Task: estimate the r²SCAN+SOC result for the HgBa2Sb2(100) surface in Cmc21, #36 (9.7 Å film) (remark: doubtful: it includes the strain energy of another functional's geometry).
Answer: surface energy 0.54 J/m2

Task: estimate the optB88-vdW result for Pb_Ge (next to 2 Ge, 4 Hf and 3 Zr) in ordered Hf0.5Zr0.5Ge in Pmc21, #26 (1 in 16).
Answer: density of states within about 0.4 eV of the Fermi level 0.323 states/eV per atom

Task: estimate the HSE06 result for Pd_Ti in LiNbO3-type zinc metatitanate in R3c, #161 (1 in 8).
Answer: lattice constant a 5.090 Å, lattice constant c 13.68 Å, mean distance from the doped site to its 3 nearest neighbours 1.979 Å and change in volume per atom -0.029 %

Q: What does HSE06 give for a neutral Ge vacancy (site 2 of 4) in Sn3Ge2Si2 in P1 (28-atom cell, from the pure elements) (remark: doubtful: it includes the strain energy of another functional's geometry)?
A: The defect formation energy is 1.52 eV.

Task: estimate the PET-OMAD-S (machine-learned potential) result for Al5AsTeSe3 in Imm2, #44.
Answer: highest zone-centre vibration of the computed cell 273.0 cm⁻¹

Task: estimate the r²SCAN result for neutral Sc_Zr in Cu5ZrSc4 in P4/mmm, #123 (40-atom cell, from the pure elements).
Answer: defect formation energy -0.36 eV

Task: estimate the r²SCAN+D3(BJ) result for HgB24P10As10Sb5 in C2, #5 (remark: doubtful: the moment doesn't fit the electron count, so bands are partly filled on this k-mesh).
Answer: calculated gap between filled and empty levels 0.000 eV

Task: estimate the r²SCAN+SOC result for the HfYP2(11-20) surface in R-3m, #166 (5.7 Å film).
Answer: surface energy 1.67 J/m2

Q: What does MACE-MPA-0 (machine-learned potential) give for Cd7ZnS2Se4Te2 in Imm2, #44?
A: The bulk modulus is 40 GPa.

Task: estimate the PBEsol+D3 result for the (010) surface of In3GaPAs3 in Cm (4.2 Å film).
Answer: ionization energy 5.18 eV

Task: estimate the r²SCAN result for La4MgCaS6 in P2/m, #10.
Answer: energy of formation -2.26 eV/atom

Task: estimate the r²SCAN result for a neutral O vacancy in SrLa2RuO6 in R-3 (30-atom cell) (remark: doubtful).
Answer: calculated widest gap near the Fermi level 0.824 eV

Q: What does r²SCAN+D3(BJ)-ATM give for the Zn2BeS3(010) surface in Imm2, #44 (5.5 Å film)?
A: The electron affinity is 3.15 eV.

Q: What does TASK give for the Cu2LaMg(10-10) surface in P63/mmc, #194 (11.9 Å film)?
A: The density of states within about 0.2 eV of the Fermi level is 0.710 states/eV per atom.

Q: What does HSE06 give for Y8Zn4Ge4AsN15 in Cm?
A: The calculated widest gap near the Fermi level is 1.966 eV and the calculated gap between filled and empty levels is 1.966 eV.

Task: estimate the PBEsol result for the (001) surface of CoPd2 in C2/m (11.9 Å film).
Answer: mean distance to the nearest neighbour 2.509 Å, distance between the film's outermost nuclei 10.16 Å and shortest distance between two atoms 2.457 Å